At the r²SCAN+rVV10 level, Ag1 P3 Ru2 (P21/m) shows a density of 7.59 g/cm³, an energy above competing phases of 83 meV/atom, a cohesive energy of 5.01 eV/atom and a states at Fermi level of 0.17 per eV per atom.
At the DFT-r2SCAN level, Na1 Nb1 O6 Rh2 (P212121) shows a net moment of 0.00 μB/atom.
According to DFT-r2SCAN, Au1 Ba1 Pd1 Y1 Zr1 (C2/m) has a volume of 26.1 Å³/atom.
According to DFT-r2SCAN, the (010) surface of YCoAl4 (Cmcm) (no spin) has a surface energy of 1.51 J/m2.